First-principles data

## near-interface oxygen vacancy in a-HfO₂/a-InGaZn₄O₇, a-InGaZn₄O₇ side, 6.6 Å from interface 2, local coordination 1 Ga + 1 In + 2 Zn
HISS results
remark: one site in one model; a metastable level in HSE06; the glass itself may hold the carrier; the same calculation in HSE06 missed its lab check
trap energy E_T − E_V for the +1/0 transition, with respect to the a-InGaZn₄O₇ valence band: 2.66 eV

## O vacancy with added N near the amorphous Al₂O₃/amorphous InGaZn₄O₇ interface, 6.4 Å from interface 1 on the amorphous InGaZn₄O₇ side
TASK results
remark: one site in one model; a metastable level in HSE06; the glass itself may hold the carrier; includes a wider rearrangement of the stack; the same calculation in HSE06 missed its lab check
trap energy E_T − E_V for the +1/0 transition, with respect to the a-InGaZn₄O₇ valence band: 0.71 eV